crystal	symmetry	system	theory	remark	result
the aqueous cleavage of the Si-O bond of Si(OH)-O at a corner of the prism Si6O9, on the edge between its two triangles, whose other corners bear H (a cluster model of SiO2) by HF with H3O⁺	-	3 further explicit waters, etchant at 1 mol/L, its parts already together, associative path	ωB97M-V/C-PCM//B3LYP-D4	this method missed its lab check	Gibbs energy barrier at 25 °C (largest rise from the reactants or any minimum reached first) 75.4 kJ/mol; log10 of the Eyring rate per bond in s⁻¹ (25 °C, 1 mol/L of preassociated etchant) -0.4
CuAu-type InGaAs<sub>2</sub>	-	Al in an interstitial position (Al<sub>i</sub>), atomically ordered alloy, minimum-energy site along the migration pathway	HSE	not checked against measurements	lowest principal value of the elastic dipole (positive if it expands the crystal) (charge +3, Fermi level at the valence band top) 6.7 eV; middle principal value of the elastic dipole (positive if it expands the crystal) (charge +3, Fermi level at the valence band top) 13.3 eV; highest principal value of the elastic dipole (positive if it expands the crystal) (charge +3, Fermi level at the valence band top) 13.3 eV
*CH<sub>3</sub>CH<sub>2</sub>OH → *CH<sub>3</sub>CHOH + *H over Mo(110)	-	-	harmonic transition-state theory on rev-vdW-DF2	this method missed its lab check on barriers	log10 of the forward rate constant in s⁻¹ (200 °C) 7.1; log10 of the forward rate constant in s⁻¹ (300 °C) 8.1; log10 of the forward rate constant in s⁻¹ (400 °C) 8.8; log10 of the backward rate constant in s⁻¹ (300 °C, per site at unit coverages) 3.3; log10 of the reaction probability per collision from the gas (300 °C) -1.0
the fcc Cu(001) / Ni-terminated CsCl-type NiAl(001) junction	-	listed from the bottom up, matched at 5:4 surface cells, strained by up to 0.7%, each crystal's close-packed rows turned from the last one's by 27°	r2SCAN + Landauer transport	this method missed its lab check on sharp joins of pure metals; an idealized interface; it has moments that may be an artifact	specific resistance 0.694 fΩ m²; mean electron reflection probability (incident from the lower Cu) 45.0 %; mean electron reflection probability (incident from the upper NiAl) 39.0 %; Landauer conductance per area 0.6052 ×10¹⁵ S/m²
C54 TiSi2	Fddd	Mn migration by the vacancy mechanism, path: the lowest for long-range travel along one line, on Ti's site, paired with a vacancy of Ti	r²SCAN	a rival form or path lies close; not checked against measurements	lowest principal value of the saddle's elastic dipole less the ground state's orientation average (positive if it expands the crystal) -1.2 eV; middle principal value of the saddle's elastic dipole less the ground state's orientation average (positive if it expands the crystal) 9.8 eV; highest principal value of the saddle's elastic dipole less the ground state's orientation average (positive if it expands the crystal) 17.7 eV
cyclo[C(CH<sub>3</sub>)(SiH<sub>2</sub>)CHCHCHCH] adsorbate on PtSi(011) with Si termination (axes b < a < c)	-	-	rev-vdW-DF2	-	shortest bond from adsorbate Si to surface Pt 2.42 Å; shortest bond from adsorbate C to surface Si 1.96 Å; longest C-C bond length within the adsorbate 1.57 Å; C-Si bond length within the adsorbate 1.90 Å; Si-H bond length within the adsorbate 1.50 Å
clean (111) surface of rhodium	-	Si atom (in C4H13NSi2; bonded to N and C, and to 3 Rh of the surface) of reacted SiMe3(NHSiMe3) (split into C4H13NSi2 (on Rh) and 2 × CH3 (on Rh)), surface coverage 1.01 nm⁻²	r2SCAN ΔSCF on r2SCAN+rVV10 geometries	its lab check passed, but had no case like this; other products may be lower	core-level Si 2p3/2 binding energy (from the Fermi level, calibrated to one measured line) 100.02 eV
Nb<sub>3</sub>Be<sub>2</sub>	P4/mbm	geometry optimized at the r²SCAN level	LAK + Boltzmann transport with a constant mean free path	not checked against measurements	transverse orbital magnetoresistance Δρ/ρ (averaged over three axes, with field times mean free path at 100 T nm) 1.8 %; transverse orbital magnetoresistance Δρ/ρ (averaged over three axes, with field times mean free path at 1000 T nm) 40 %; longitudinal orbital magnetoresistance Δρ/ρ (averaged over three axes, with field times mean free path at 100 T nm) 0.51 %; longitudinal orbital magnetoresistance Δρ/ρ (averaged over three axes, with field times mean free path at 1000 T nm) 8.7 %
gas-phase dissociation SnH3(OiPr) → SnH2(OiPr) + H	-	-	CCSD(T)//ωB97X-D3(BJ)	not checked against measurements	bond dissociation energy at 0 K 3.15 eV
F_O in amorphous In-Ga-Zn-O (In:Ga:Zn = 2:1:2)	-	O site originally coordinated by Ga (1.90 Å) and three Zn (2.05, 2.05, 2.05 Å), E<sub>F</sub> at the CBM, referenced to ½F<sub>2</sub> and ½O<sub>2</sub>	DD-PBE0	a learned potential made the glass; not checked against measurements; one site in one model; includes a lasting rearrangement of the glass	formation energy (charge -1) 0.92 eV
monoclinic HfO2	P21/c	Al on Hf's site next to a vacancy of O, charge +2, spin 1/2, on the O site with 3 Hf at a mean 2.08 Å, about C1 symmetry, nucleus: O with 1 Al at 1.85 Å and 2 Hf at 2.08 to 2.18 Å, 2.39 Å from the atom with the most spin	DD-PBE0 on HSE06 geometries	-	isotropic ¹⁷O hyperfine coupling a -31.6 MHz; axial ¹⁷O hyperfine coupling b (A∥ = a + 2b) -20.3 MHz; quadrupole coupling eQVzz/h of ¹⁷O -2.55 MHz; net spin on the atom (in its Voronoi cell) 0.120 electrons
the gas-phase reaction RhCl(cod) → RhCl + cod	-	cod: 1,5-cyclooctadiene	ωB97M-V//PBE0-D3(BJ)	not checked against measurements; unsure, as CCSD(T) disagrees; spin-orbit coupling is treated only roughly	bond dissociation enthalpy at 298 K 301.2 kJ/mol; Gibbs energy of reaction at 298 K and 1 bar 245 kJ/mol; Gibbs energy of reaction at 500 K and 1 bar 206 kJ/mol; Gibbs energy of reaction at 700 K and 1 bar 168 kJ/mol